{"formula": "MgNb2N4", "sg": "Cc", "case": "compare: mixture", "xc": "DFT-PBEsol", "Eg (PBEsol) [eV]": 1.19}